{"formula": "tetragonal Y2CoNiC", "sg": "No. 123", "xc": "r2SCAN meta-GGA", "field gradient Vzz (Ni) [×10²¹ V/m²]": 1.85, "field gradient's asymmetry (Ni)": 0.00, "quadrupole coupling size (Ni) [MHz]": 7.25, "highest NQR line (Ni) [MHz]": 3.63, "field gradient Vzz (C) [×10²¹ V/m²]": -2.81, "field gradient's asymmetry (C)": 0.00}